1. orthorhombic Sc₃AgS (space group Cmcm, #63): hybrid DFT (HSE06) theoretical band gap 0.00 eV
2. monoclinic ordered Ta₀.₅Nb₀.₅O₂ (space group P2₁, #4): r²SCAN, without spin-orbit coupling, over all directions CBM effective mass 0.69 m0
3. orthorhombic BiScO₄ (space group Cmmm, #65), (010) facet: DFT (r2SCAN) IP 7.77 eV
4. tetragonal CsTlMnCl₄ (space group P4/nmm, #129), (001) facet: r²SCAN+U+rVV10 E_surf 0.15 J/m²
5. double perovskite Ba₂NiWO₆: HSE06, on the structure from r²SCAN+U high-frequency relative permittivity 4.52
6. HfZr5N5 (space group C2/m): DFT (r2SCAN) volume per atom 13.1 Å³ per atom
7. CN (space group Pnnm), (210) surface: DFT (r2SCAN) (remark: may be polar) E_surf 0.94 J/m²
8. monoclinic Hf₄N₃ (space group C2/m, #12): DFT (r2SCAN) bulk modulus B 232 GPa
9. ZrSeS (space group P3m1): G₀W₀@r²SCAN theoretical difference between the direct and fundamental G0W0 band gaps without excitonic effects 0.69 eV
10. Y3HgSe2 (space group Immm): Eliashberg theory (on r²SCAN's linear response, with PBEsol's spin-orbit correction) γ (r2SCAN, with SOC correction if any) 7.04 mJ/(mol K²), Tc (anisotropic Eliashberg, r2SCAN, any SOC correction included) 0.0 K, electron-phonon mass enhancement parameter λ 0.26, r2SCAN-based isotropic Migdal–Eliashberg critical temperature corrected for spin-orbit interaction where applicable 0.0 K, λ⟨ω²⟩ (r2SCAN, with any SOC correction) 54 meV², logarithmic moment ω_log of the Eliashberg spectral function at the r2SCAN level, after any spin-orbit correction 11.8 meV
11. MgSnAsP (space group Cc): hybrid DFT (HSE06) theoretical band gap 1.64 eV
12. Y5Se4S (space group I4/mmm): DFT (r2SCAN) minimum plasma frequency over polarization directions 3.46 eV, median-to-maximum ratio of the plasma frequencies along the three principal axes 1, fraction of incident solar radiation absorbed by a flat surface 32 %, daylight transmittance at a film thickness of 10 nm 72 %, localized surface plasmon resonance quality factor −ε1/ε2 at 633 nm 1.83, reflectivity at 633 nm 74 %
13. RuAs2O6 (space group P42/mnm), double counting: fixed, bands: r2scan, kelvin: 600: r²SCAN+DMFT at 600 K with a fixed double counting (remark: with mostly assumed scattering) κel (DMFT, PM phase, T = 600 K) 12.1 W m-1 K-1
14. orthorhombic LiN (space group Immm, #71): DFT (r2SCAN) bulk modulus B 69 GPa
15. rhombohedral Na₄ZnP₂ (space group R3̄m, #166): r²SCAN+rVV10 total magnetic moment per atom 0.00 μB per atom
16. monoclinic ordered Mg₀.₂₅Zn₀.₇₅O (space group Cm, #8): B3LYP low-frequency dielectric constant 7.9